[r2SCAN] InP (F-43m) with Si replacing 3.7% of the P atoms (7.3×10²⁰ cm⁻³), periodically repeated neutral impurity, at the pure host's r2SCAN+rVV10 lattice constants, SOC not included (remark: the same calculation in HSE06 missed its lab check): calculated change in the band gap (undoped host with as many holes in jellium) = 0.014 eV, rise of the absorption edge (undoped host with as many holes in jellium) = 0.373 eV, optical effective mass (undoped host with as many holes in jellium) = 0.520 m_e, unscreened plasma energy (undoped host with as many holes in jellium) = 1.39 eV
[r2SCAN] β-Ga2O3 (C2/m) with Zr on 4.17% of the Ga sites (1.6×10²¹ cm⁻³), periodic array of neutral dopants, site beside 6 O, at the undoped r2SCAN lattice, site symmetry m, no spin-orbit coupling (remark: the same calculation in HSE06 missed its lab check): calculated change in the band gap (undoped host with as many electrons in jellium) = -0.020 eV, rise of the absorption edge (undoped host with as many electrons in jellium) = 1.356 eV, optical effective mass (undoped host with as many electrons in jellium) = 0.483 m_e, unscreened plasma energy (undoped host with as many electrons in jellium) = 2.13 eV
[r2SCAN] SiGe:Bi (F-43m, [Bi] = 1.5×10²¹ cm⁻³, 6.25% of the Ge sublattice), periodically doped ordered alloy, neutral impurities, r2SCAN cell parameters from before doping, excluding SOC (remark: the same calculation in HSE06 missed its lab check): calculated change in the band gap (undoped host with as many electrons in jellium) = -0.017 eV
[r2SCAN] GaN (P63mc) with O on 2.08% of the N sites (9.2×10²⁰ cm⁻³), periodic array of neutral dopants, at the undoped r2SCAN lattice, no spin-orbit coupling (remark: the same calculation in HSE06 missed its lab check): calculated change in the band gap (undoped host with as many electrons in jellium) = -0.017 eV, rise of the absorption edge (undoped host with as many electrons in jellium) = 1.316 eV, optical effective mass (undoped host with as many electrons in jellium) = 0.419 m_e, unscreened plasma energy (undoped host with as many electrons in jellium) = 1.73 eV
[TASK on r2SCAN geometries] Si3Ge (P-4m2) with Sb on 0.694% of the Si sites (2.5×10²⁰ cm⁻³), ordered alloy, periodic array of neutral dopants, site beside 2 Si and 2 Ge, at the undoped r2SCAN lattice, site symmetry mm2, no spin-orbit coupling (remark: the same calculation in HSE06 missed its lab check; another form is close in energy, and other methods may prefer it): calculated change in the band gap (undoped host with as many electrons in jellium) = -0.010 eV
[TASK on r2SCAN geometries] GaN (P63mc) at a doping level of 1.2×10²¹ cm⁻³ (2.78% substitution of Ga by Sn), neutral dopants arranged periodically, fixed undoped r2SCAN cell, without spin-orbit interaction (remark: the same calculation in HSE06 missed its lab check): calculated change in the band gap (undoped host with as many electrons in jellium) = -0.045 eV, rise of the absorption edge (undoped host with as many electrons in jellium) = 1.480 eV, optical effective mass (undoped host with as many electrons in jellium) = 0.444 m_e, unscreened plasma energy (undoped host with as many electrons in jellium) = 1.95 eV
[LAK on r2SCAN+rVV10 geometries] hexagonal WS2 (2H, P63/mmc) with 12.5% V occupancy of the W site (2.3×10²¹ V atoms/cm³), bulk layered compound, periodic impurities in the neutral charge state, lattice vectors from r2SCAN+rVV10 before doping, SOC off (remark: the same calculation in HSE06 missed its lab check): calculated change in the band gap (undoped host with as many holes in jellium) = 0.006 eV, optical effective mass (undoped host with as many holes in jellium) = 0.857 m_e, unscreened plasma energy (undoped host with as many holes in jellium) = 1.92 eV
[r2SCAN] 3C polytype of SiC (F-43m) with gallium substituting for 3.7% of the silicon at a dopant density of 1.8×10²¹ cm⁻³, neutral dopants arranged periodically, fixed undoped r2SCAN cell, without spin-orbit interaction (remark: the same calculation in HSE06 missed its lab check): calculated change in the band gap (undoped host with as many holes in jellium) = 0.046 eV, optical effective mass (undoped host with as many holes in jellium) = 0.719 m_e, unscreened plasma energy (undoped host with as many holes in jellium) = 1.85 eV
[LAK on r2SCAN geometries] N-doped 4H-SiC (P6₃mc, 1.3×10²¹ cm⁻³, 2.78% of C sites substituted), periodic supercell, dopant charge state q = 0, h site next to 4 Si, undoped r2SCAN cell parameters, site point group 3m, SOC not included (remark: the same calculation in HSE06 missed its lab check; another form is close in energy, and other methods may prefer it): calculated change in the band gap (undoped host with as many electrons in jellium) = -0.034 eV, optical effective mass (undoped host with as many electrons in jellium) = 0.454 m_e, unscreened plasma energy (undoped host with as many electrons in jellium) = 2.02 eV
[LAK on r2SCAN geometries] Sb-doped 4H-SiC (P6₃mc, 1.3×10²¹ cm⁻³, 2.78% of Si sites substituted), dopants: neutral and periodic, site: quasi-cubic, neighbors: 4 C, lattice: undoped r2SCAN, site symmetry: 3m, SOC: off (remark: the same calculation in HSE06 missed its lab check; another form is close in energy, and other methods may prefer it): calculated change in the band gap (undoped host with as many electrons in jellium) = -0.034 eV, optical effective mass (undoped host with as many electrons in jellium) = 0.454 m_e, unscreened plasma energy (undoped host with as many electrons in jellium) = 2.02 eV
[LAK on r2SCAN geometries] heavily gallium-doped 4H-SiC (P6_3mc) with 1.56% silicon-site substitution (7.6×10²⁰ cm⁻³), periodic supercell, dopant charge state q = 0, h site next to 4 C, undoped r2SCAN cell parameters, site point group 3m, SOC not included (remark: the same calculation in HSE06 missed its lab check; another form is close in energy, and other methods may prefer it): calculated change in the band gap (undoped host with as many holes in jellium) = 0.020 eV, optical effective mass (undoped host with as many holes in jellium) = 1.09 m_e, unscreened plasma energy (undoped host with as many holes in jellium) = 0.977 eV
[TASK on r2SCAN geometries] SiGe (F-43m) with Tl replacing 3.12% of the Si atoms (7.3×10²⁰ cm⁻³), periodically doped ordered alloy, neutral impurities, r2SCAN cell parameters from before doping, excluding SOC (remark: the same calculation in HSE06 missed its lab check): calculated change in the band gap (undoped host with as many holes in jellium) = 0.018 eV, optical effective mass (undoped host with as many holes in jellium) = 0.294 m_e, unscreened plasma energy (undoped host with as many holes in jellium) = 1.85 eV